Calculated properties

The As_Si–O_C complex in 4H-silicon carbide in No. 186 (4H polytype, charge +1, Cs symmetry, atom: the defect's O, with 3 Si as neighbours) was studied in HSE06 at r²SCAN's lattice, where its Einstein wavenumber ν̃_E in the stiffest direction with the remaining atoms held fixed equals 549 cm^-1.

Within DFT-r2SCAN, Al on In's site next to Mo on In's site in bixbyite In2O3 in Ia-3 (charge +3, C1 symmetry, atom: the defect's Al, with 5 O as neighbours) (remark: the structure may be metastable in r2SCAN; further local modes may be missing) is found to have an Einstein wavenumber ν̃_E in the stiffest direction with the remaining atoms held fixed of 400 cm^-1, a second-highest vibrational wavenumber from the single-atom partial Hessian (all other atoms frozen) of 383 cm^-1 and an Einstein-oscillator wavenumber ν̃_E for one atom vibrating along its axis of smallest force constant in an otherwise rigid lattice of 335 cm^-1.

B on Mg's site next to Sc on Mg's site in MgO in Fm-3m (charge 0, C1 symmetry, atom: the defect's B, with 2 O and 2 Mg as neighbours) was studied in DFT-r2SCAN, where its Einstein wavenumber ν̃_E in the stiffest direction with the remaining atoms held fixed equals 746 cm^-1, its second-highest vibrational wavenumber from the single-atom partial Hessian (all other atoms frozen) equals 620 cm^-1 and its Einstein-oscillator wavenumber ν̃_E for one atom vibrating along its axis of smallest force constant in an otherwise rigid lattice equals 499 cm^-1.

Interstitial N in zinc-blende GaAs in F-43m (charge +1, Cs symmetry, atom: the defect's N, with 1 Ga and 2 As as neighbours) was studied in DFT-r2SCAN (remark: the structure may be metastable in r2SCAN), where its Einstein wavenumber ν̃_E in the stiffest direction with the remaining atoms held fixed equals 656 cm^-1, its second-highest vibrational wavenumber from the single-atom partial Hessian (all other atoms frozen) equals 607 cm^-1 and its Einstein-oscillator wavenumber ν̃_E for one atom vibrating along its axis of smallest force constant in an otherwise rigid lattice equals 213 cm^-1.

Within DFT-r2SCAN, Si on Hf's site next to interstitial O in HfO2 in Pca21 (charge +1, C1 symmetry, atom: the defect's O, with 1 O, 1 Si and 1 Hf as neighbours) is found to have an Einstein wavenumber ν̃_E in the stiffest direction with the remaining atoms held fixed of 821 cm^-1, a second-highest vibrational wavenumber from the single-atom partial Hessian (all other atoms frozen) of 464 cm^-1 and an Einstein-oscillator wavenumber ν̃_E for one atom vibrating along its axis of smallest force constant in an otherwise rigid lattice of 328 cm^-1.

The N_C–O_C complex in carbon (C) in No. 227 (charge 0, Cs symmetry, atom: the defect's N, with 3 C as neighbours) was studied in HSE06 at r²SCAN's lattice, where its Einstein wavenumber ν̃_E in the stiffest direction with the remaining atoms held fixed equals 1014 cm^-1.

The S_Ge–Vac_Ge complex in germanium (Ge) (at the measured lattice, charge -2, C3v symmetry, atom: the defect's S, with 3 Ge as neighbours) was studied in DFT-HSE06, where its Einstein wavenumber ν̃_E in the stiffest direction with the remaining atoms held fixed (supercell of 64 sites, one k-point) equals 249 cm^-1.

Within DFT-r2SCAN, the Si_Al–Nᵢ complex in aluminum nitride (AlN) (charge +1, Cs symmetry, atom: the defect's Si, with 4 N as neighbours) is found to have an Einstein wavenumber ν̃_E in the stiffest direction with the remaining atoms held fixed of 641 cm^-1, a second-highest vibrational wavenumber from the single-atom partial Hessian (all other atoms frozen) of 576 cm^-1 and an Einstein-oscillator wavenumber ν̃_E for one atom vibrating along its axis of smallest force constant in an otherwise rigid lattice of 546 cm^-1.

The F_N–Mn_Ga complex in gallium nitride (GaN) (charge +1, Cs symmetry, atom: the defect's F, with 3 Ga and 1 Mn as neighbours) was studied in HSE06 at r²SCAN's lattice, where its Einstein wavenumber ν̃_E in the stiffest direction with the remaining atoms held fixed equals 263 cm^-1.

Within DFT-HSE06, the C_B–Vac_N complex in h-boron nitride (at the measured lattice, charge 0, Cs symmetry, atom: the defect's C, with 2 N as neighbours) is found to have an Einstein wavenumber ν̃_E in the stiffest direction with the remaining atoms held fixed of 1003 cm^-1.

Within DFT-r2SCAN, the O_As–Si_Al complex in aluminum arsenide (AlAs) (charge 0, C3v symmetry, atom: the defect's O, with 3 Al as neighbours) is found to have an Einstein wavenumber ν̃_E in the stiffest direction with the remaining atoms held fixed of 448 cm^-1, a second-highest vibrational wavenumber from the single-atom partial Hessian (all other atoms frozen) of 447 cm^-1 and an Einstein-oscillator wavenumber ν̃_E for one atom vibrating along its axis of smallest force constant in an otherwise rigid lattice of 310 cm^-1.

The Na_Ca–Fᵢ complex in fluorite calcium fluoride (charge 0, Cs symmetry, atom: the defect's Na, with 7 F as neighbours) was studied in DFT-r2SCAN (remark: the structure may be metastable in r2SCAN; the structure changed as it relaxed), where its Einstein wavenumber ν̃_E in the stiffest direction with the remaining atoms held fixed equals 291 cm^-1, its second-highest vibrational wavenumber from the single-atom partial Hessian (all other atoms frozen) equals 201 cm^-1 and its Einstein-oscillator wavenumber ν̃_E for one atom vibrating along its axis of smallest force constant in an otherwise rigid lattice equals 144 cm^-1.